| Compound | Space group | System | Theory | Remark | Result |
|---|---|---|---|---|---|
| InAlAsSb(11$\bar{2}$0) surface | P3m1 | film 6.5 angstroms in thickness | PBEsol | - | surface energy 0.49 J/m² |
| TiMoSe$_{3}$Te | P3m1 | phosphorus replacing selenium (P$_{\mathrm{Se}}$) (site 2 of 3), site fraction 1/12 | rVV10 | - | mean density of states in a window of roughly ±0.4 eV centred on E$_{F}$ 0.481 states/eV per atom |
| Ni$_{6}$CoPt | P$\bar{6}$m2 | - | WC | - | magnetic moment per atom 0.74 Bohr magnetons per atom |
| Mg$_{2}$ScPd(110) surface | F$\bar{4}$3m | film 7.1 angstroms in thickness | HSE06 | - | work function 3.74 eV |
| Rb$_{2}$PBr$_{5}$ | - | slab cut parallel to the (100) plane, approximately 12 Å thick, indexed in the unit cell of the ordered structure | HSE12s | - | E$_{vac}$ − E$_{VBM}$ 6.31 eV |
| delafossite PdCoO$_{2}$(11$\bar{2}$0) surface | - | film 8.4 angstroms in thickness | PBEsol | - | magnetic moment per atom 0.13 Bohr magnetons per atom |
| tetragonal intermetallic Ti6TaMoCu4 | I4/mmm, No. 139 | - | HSEsol | - | volume 14.8 Å³/atom |
| RbCuTe$_{3}$ | C2/c | - | r²SCAN | - | lattice parameter along the a axis 7.746 Å; unit-cell parameter b 10.86 Å; lattice parameter c 7.957 Å |
| scheelite-type NaReO$_{4}$(001) surface | - | film 11.5 angstroms in thickness | SevenNet-l3i5 (machine-learned potential) | - | surface energy 0.16 J/m² |
| CmO$_{2}$(111) surface | Fm$\bar{3}$m | film 9.3 angstroms in thickness | LDA+U | doubtful | calculated band gap 0.00 eV |
| AuZn$_{5}$ | P2$_{1}$/m | - | HSE06 | - | mean density of states in a window of roughly ±0.4 eV centred on E$_{F}$ 0.216 states/eV per atom |
| NiCuF$_{6}$(11$\bar{2}$0) surface | R$\bar{3}$ | film 4.9 angstroms in thickness | PBEsol | - | calculated band gap 0.31 eV |